First-principles data

* Ge₃N₄ in I-43d, #220: MACE-MPA-0 (machine-learned potential) volume 12 Å³/atom